DFT results

| Formula | Symmetry | Theory | Energy of mixing from SbPTe3 and BiPTe3 in the C2/m structure [meV/atom] |
|---|---|---|---|
| BiSbP$_2$Te$_6$ | Cm | rev-vdW-DF2 | 0.669 |